Calculated properties

## Al(CH3)Br* → AlBr* + CH3* on Al-terminated Al3Ti(110)
optB88-vdW//rev-vdW-DF2 results
remark: the same calculation in rev-vdW-DF2 missed its lab check; the top lies below the separated reactants or products
reaction barrier measured from the adsorbed reactant: 0.46 eV

## amorphous indium gallium zinc oxide with an atomic ratio of In:Ga:Zn = 4:2:3, In atom (bonded to 6 O; 3.78 Å from the defect) at interstitial H (charge -1; as H on metal; nearest metals Zn at 1.7 Å, In at 2.0 Å, Ga at 2.5 Å, Zn at 3.0 Å and In at 3.1 Å)
LAK on r²SCAN geometries results
remark: such values missed their lab check, which had only other elements; a learned potential made the glass; usually not the lowest form at this charge; includes a lasting rearrangement of the glass
quadrupole coupling constant C_Q of ¹¹⁵In: 166 MHz

## amorphous Al2O3 with 7.2 OH groups/nm², surface O atom (bonded to H and 2 Al; donating an H bond to O; 2.5 Å below the adsorbate-free surface's top heavy atom) beside intact adsorbed pyrrole, 0.90 nm⁻² coverage
r²SCAN+rVV10 results
remark: one small patch, and a learned potential made the glass; the surface is metastable, as it has a lower form; a bond of the surface opens
bond distance R(O–H): 1.03 Å
length of the shortest oxygen–aluminum bond: 1.78 Å
longest O–Al bond length: 1.79 Å
length of the hydrogen bond donated to oxygen, measured between H and the acceptor: 1.54 Å

## 4-atom ruthenium nucleus on the surface of monolayer MoS2, lowest-energy structure found, unreacted with the surface
rev-vdW-DF2 results
remark: the same calculation in r2SCAN+rVV10 missed its lab check; rests on an intact structure that is metastable against reacting with the surface
E_frag (2 + 2 atoms, fragments adsorbed): 2.83 eV